Simulation summary

Within r²SCAN, orthorhombic TaVNi in Amm2 is found to have a net magnetization of 0.00 Bohr magnetons per atom.

Within r²SCAN, orthorhombic Sc3Sb2Te in Immm is found to have a net magnetization of 0.00 Bohr magnetons per atom.

Within r2SCAN+rVV10, ZnBeSe2 in P-4m2 is found to have a net magnetization of 0.00 Bohr magnetons per atom.

Within r²SCAN, tetragonal Zn4TeSe3 in I-42m is found to have a net magnetization of 0.00 Bohr magnetons per atom.

Within HSE06, PbFCl-type ZrOS is found to have a net magnetization of 0.00 Bohr magnetons per atom.

Within r²SCAN, rhombohedral Cd4ZnTe5 in R3m is found to have a net magnetization of 0.00 Bohr magnetons per atom.

orthorhombic YIrSn in Pnma was studied in r²SCAN, where its net magnetization equals 0.00 Bohr magnetons per atom.

Within r²SCAN, rhombohedral CuPt7N16 in R-3 is found to have a net magnetization of 0.04 Bohr magnetons per atom.

Within r²SCAN, Ruddlesden-Popper Ba2ZrO4 in I4/mmm is found to have a net magnetization of 0.00 Bohr magnetons per atom.

rhombohedral Ba2ZnMoO6 in R-3m was studied in r2SCAN+U, where its net magnetization equals 0.00 Bohr magnetons per atom.

Ti3AlC2 in P63/mmc was studied in GGA-PBEsol, where its net magnetization equals 0.00 Bohr magnetons per atom.

Within r2SCAN+D4, monoclinic SbTeSe4 in P2/m is found to have a net magnetization of 0.00 Bohr magnetons per atom.